DFT results

SnGe<sub>8</sub>C (#160) by DFT-LDA -> average DOS within approximately ±0.2 eV of the Fermi level 0.106 states/eV per atom
Ta2NbB4 (Immm) by DFT-LDA -> ΔE<sub>f</sub> -0.8 eV atom⁻¹
InCdSbSe (#160), in the CdGaSbSe lattice by DFT-LDA -> calculated band gap E<sub>g</sub> 0.0 eV
SrBa<sub>2</sub>H<sub>3</sub>O<sub>3</sub>Br<sub>3</sub> (#146), under uniaxial strain of +2% in the [11-20] direction by DFT (PBEsol) -> E<sub>strained</sub> − E<sub>unstrained</sub> 0.909 meV atom⁻¹, uniaxial tensile stress (negative in compression) 0.721 GPa